Computed values

Within LC-ωPBE-D3(BJ)/SMD//B3LYP-D4 with no outer waters and a literature proton hydration energy, the aqueous half-reaction [WOCl(OH)2(H2O)2] + e⁻ ⇌ [WCl(OH)4(H2O)]⁻ (remark: the same calculation in ωB97M-V/SMD missed its lab check; the method's mean absolute error on like measurements is 0.44 V) is found to have a standard reduction potential E° versus the standard hydrogen electrode of -1.00 V. Pt occupying a lattice site of Si with additional H near the interface between a film of Si4O5N2 and its Si(001) substrate (at a depth of 3.4 Å in the Si from interface 1) was studied in hybrid DFT (HSE06) (remark: one site in one model; one charge is only metastable; not checked against measurements), where its thermodynamic transition level ε(-1/-2) relative to the Si valence band maximum equals 1.34 eV. Within r2SCAN+rVV10//rev-vdW-DF2, cyclo-C(O)CCH2CH2CHCCH2CH2_ads at the Pt(111) surface (remark: the same calculation in rev-vdW-DF2 missed its lab check) is found to have a formation energy referenced to gas-phase H2O, CH4 and H2 of 8.26 eV. Within ωB97X-D3(BJ), the initial complex formed by MoI4 and Si2H6 en route to Mo(SiH3)I3 and SiH3I via gas-phase silylation (spin triplet) is found to have a ΔS with respect to the free reactants at 298 K and 1 bar of -125.7 J/(mol K), a sum of Hirshfeld charges on the atoms of the first reactant of 0.10 e and a summed atomic spin populations Σρ_spin of the reactant 1 fragment of 1.99. Within ωB97X-D3(BJ), the activated complex in the gas-phase protolytic reaction between MoCl4 and HBr that yields MoBrCl3 and HCl (S = 1 pathway) is found to have a distance between the H and Cl atoms of the bond being made of 1.33 angstrom and a MBO(H···Cl) for the bond being formed of 0.81. Within DD-r2SCAN, the V_O–F_O pair in alpha-alumina (spin state with total moment 0 μB for defect charge +1 and 1 μB for defect charge 0, metastable form of the defect at charge +1) is found to have a mass-weighted displacement ΔQ between charge states +1 and 0 of 2.95 amu^½ Å and a ΔR_max between charge states +1 and 0 of 0.43 angstrom. Within PBEsol ΔSCF on r2SCAN+rVV10 geometries, a Ru atom (in O4Ru; bonded to 4 O) of reacted RuO4 (turned into CH3O4Ru (with CH3 from the slab, on Si)) on CH3-functionalized α-cristobalite SiO2(101) with 4.9 Si–CH3 sites/nm² (adsorbate coverage of 0.61 per nm²) (remark: not checked against measurements; other products may be lower; less sure, as electrons probably drifted into a level that the hole pulls down; less sure for a transition metal in a compound) is found to have a Ru 3d5/2 XPS peak shift in binding energy, referenced to Ru with 4 bonded O neighbours in RuO4 vapour of -4.44 eV. magnesium and tungsten co-doped ZrO2, antipolar orthorhombic phase (Pbca), at 3.12% and 3.12% of cation sites, respectively (0 GPa, Zr30MgWO64 quasirandom supercell, single configuration) was studied in DFT (LDA) (remark: not checked against measurements), where its theoretical Eg (counting any defect levels) equals 2.57 eV. Within ωB97M-V//r2SCAN+rVV10, the reaction Ga(C2H5)3(g) → Ga(C2H5)2* + C2H5* (dissociative adsorption; Ga(C2H5)2 goes to the As atom and C2H5 to the Ga atom) at two top atoms that face each other across a trough (bare Ga and bare As) on GaAs(110) clean surface (surface cell area 1.35 nm²) (remark: not checked against measurements) is found to have an adsorption energy before reaction, E(adsorbed) − E(separated) of -1.32 eV and an overall reaction energy, from the separated reactants to the product of -1.51 eV. An In atom (bonded to 6 O at 2.10 to 2.37 Å) in amorphous In-Ga-Zn oxide (In:Ga:Zn = 10:1:1) (defect-free, quenched sample 6) was studied in r2SCAN with semicore states (remark: such values missed their lab check, which had only other elements; a learned potential made the glass), where its ¹¹⁵In C_Q equals -200 MHz. The Sn_Te defect in CdMg3Te4 (P-43m) (ordered phase of the alloy) was studied in r2SCAN+rVV10 with HSE06 band edges (remark: spin-orbit coupling matters here, and is left out; an unsure finite-size correction; the host's gap may be too narrow), where its (4+/2+) defect level above the top of the valence band equals 0.40 eV and its (4+/2+) defect level below the bottom of the conduction band equals 2.35 eV. an atom of copper replacing scandium at the coincidence interface joining the (111) face of Al3Sc to the (0001) face of titanium (on the Sc site 1.3 Å from the interface, 1 solute atom per 0.87 nm², 1:4 surface cell match, 0° rotation, Ti strained by -1.6% and -1.6%) was studied in DFT (r2SCAN) (remark: not checked against measurements; an idealized interface, with no sites tried inside the Ti), where its E_seg vs. substitutional solute in bulk Al3Sc (E_seg < 0: segregation favored) equals -1.23 eV. N2H4* + I* → NH2NH* + HI* on Cu(111) was studied in harmonic transition-state theory on optB88-vdW//rev-vdW-DF2 (remark: the same calculation in rev-vdW-DF2 missed its lab check on barriers; the path's real top is probably higher; a lower minimum lies just before the saddle; only an estimate, as no saddle converged), where its log₁₀(k1/s⁻¹), forward step, per site with θ = 1 for each adsorbed reactant, T = 200 °C equals -4.2, its log₁₀(k1/s⁻¹), forward step, per site with θ = 1 for each adsorbed reactant, T = 300 °C equals -1.3 and its log₁₀(k1/s⁻¹), forward step, per site with θ = 1 for each adsorbed reactant, T = 400 °C equals 0.8. breakdown of Zn(C2H5)2* into Zn(C2H5)* and C2H5* on an Ru(0001) surface carrying a preadsorbed O layer of 9.8 atoms per nm² (1.02 nm² surface supercell) was studied in harmonic transition-state theory on r2SCAN+rVV10//rev-vdW-DF2 (remark: the same calculation in rev-vdW-DF2 missed its lab check on clean surfaces' barriers; it may split as it lands; may be too fast, as any rise to the separated fragments isn't counted), where its log10(kf/s⁻¹) at 200 °C equals 12.7, its log10(kf/s⁻¹) at 300 °C equals 12.7 and its log10(kf/s⁻¹) at 400 °C equals 12.8. The recoil ejection of HfBr2 from the surface of (-111) facet of monoclinic HfO2, bare before replacement of O by 2 Br at 5.3 nm⁻² (outward normal recoil of the entire HfBr2 group, E = 12.2 eV (3 Hf-Br + 1 Hf-O bonds to the substrate, Hf depth 2.07 Å from the topmost atom), 1.31 nm² lateral cell, 0 K, 1 trajectory, ejected fragment = kicked atoms + ligands carried along − any that split off) was studied in r2SCAN molecular dynamics (remark: may be off, as the trajectory didn't conserve energy well), where its backward pull on the departing fragment at 220.09 fs equals -2.20 eV/Å, its backward pull on the departing fragment at 272.49 fs equals 1.94 eV/Å and its backward pull on the departing fragment at 326.73 fs equals -1.12 eV/Å. Within RPBE//rev-vdW-DF2, the reaction Rh(Me-amd)(CO)2* → Rh(Me-amd)(CO)* + CO* on Rh(111) precovered with 5.1 C2H5 per nm² (1.57 nm² cell, Me-amd: N,N'-dimethylacetamidinate) (remark: a ligand is bound by another atom than usual; the reactant is unbound in this method, so this means little) is found to have a transition-state energy relative to the adsorbed reactant of 0.03 eV.